Calculated properties

We ran HSE06-D3(BJ)//r2SCAN+rVV10 with a ωB97M-V cluster correction on the etch step (*Si)2(*SiCl)SnCl + Cl(g) → (*Si)2SnCl2 + *SiCl• (Cl• breaking the Sn-Si dimer bond, from the Sn side; Sn in place of the reacting Si atom) on (2×1)-reconstructed Si(100) carrying one Cl on every dimer atom (surface unit cell of 1.18 nm²) (remark: not checked against measurements; without the halogen atom's spin-orbit coupling) and found that its pre-reaction adsorption energy, negative for a bound state is -0.17 eV.
We ran DFT-HSE06 on a K substitutional on Ga in β-Ga2O3 in C2/m, no. 12 (Ga site, CN = 6 (O), d_avg = 2.00 Å, M = 1 μB (q = +1), 0 μB (q = 0)) (remark: the same atoms are lower as another defect; the host also self-traps holes; such energies were too low in their lab check) and found that its E_abs for hole photoemission to the valence band from q = +1 (vertical) is 2.38 eV.
We ran r2SCAN+rVV10 on an O atom (in a molecule with no bond to the surface; bonded to H and C; accepting an H bond from O, donating an H bond to O) of intact adsorbed BuOH on TMS-functionalized α-cristobalite SiO2(101) with 2.4 O-TMS and 2.4 OH per nm² (coverage 0.61 × 10¹⁴ cm⁻²) (remark: one of several forms of this termination) and found that its O–H bond length is 0.97 angstrom, its O–C bond length is 1.44 angstrom, its length of the hydrogen bond accepted from oxygen, measured between H and the acceptor is 1.68 angstrom, its H···O distance of the donated hydrogen bond is 1.99 angstrom and its height along the surface normal, measured from the adsorbate-free slab's topmost heavy atom is -1.9 angstrom.
When an In atom (neighbours O at 2.11, 2.13, 2.18, 2.22, 2.27 and 2.36 Å; nearest metal In at 3.07 Å; 4.39 Å from the defect) at an O vacancy with one H 2.1 Å away (charge 0; as H on metal; the missing O was bonded to 2 In, 1 Ga and 1 Zn; the metals nearest to the vacant site are In at 1.7 Å, In at 1.8 Å, Ga at 2.5 Å, Zn at 2.6 Å and Zn at 3.2 Å) in In-Ga-Zn oxide (amorphous, 2:1:3 metal atomic ratio) is calculated with LAK on r2SCAN geometries (remark: a learned potential made the glass; this form is never the stable one in HSE06), the s-like net spin within the atom's PAW radius is -0.001 electrons, the p spin population ρ_p inside the atom's PAW sphere is -0.001 electrons and the d contribution to the atomic spin moment inside the PAW sphere is 0.000 electrons.
When a complex of a F substitutional on C and a vanadium substitutional on Si in 4H-SiC (4H polytype, charge state -1, point group Cs) is calculated with PBEsol at r2SCAN's lattice, the F–Si bond length at the defect is 1.629 angstrom.
When interstitial W in α-Al2O3 (total spin moment of 0 μB in the +6 charge state and 1 μB in the +5 charge state, with a metastable structure in the +5 charge state) is calculated with DD-r2SCAN (remark: the same atoms are lower as another defect; one charge is never the lowest (negative U); an unsure charge correction; such values missed their lab check), the luminescence band width at 0 K for capture of an electron by the defect with charge +6 is 0.78 eV.
When the La–Cu complex (La_Hf–Cu_i) in baddeleyite-type HfO2 (total spin moment of 0 μB in the 0 charge state and 1 μB in the -1 charge state, with a metastable structure in the 0 charge state) is calculated with HISS (remark: one charge is never the lowest (negative U); from an extrapolated curve; such values missed their lab check), the reorganization energy in charge state -1, from the optimized geometry of charge state 0 is 1.14 eV and the Huang–Rhys factor S for relaxation in charge state -1 from the geometry of charge state 0 is 32.
When the aqueous oxidation of the Si-Si bond of SiH3-SiH3 (a cluster model of silicon) by H2O2 (6 further explicit waters, etchant at 1 mol/L, multistep oxidation) is calculated with PBE0-D3(BJ)/SMD//B3LYP-D4 (remark: this method missed its lab check), the Gibbs free energy of activation ΔG‡ at 25 °C for the greatest climb from the reactants or any previously reached minimum is 111.9 kJ/mol and the lg(k/s⁻¹) per bond from Eyring theory at 25 °C and c(etchant) = 1 mol/L is -6.8.